At the DFT-PBEsol level, AlCu<sub>2</sub>Rh (P4/mmm, tetragonal) shows a room-temperature resistivity of 9.7 micro-ohm cm.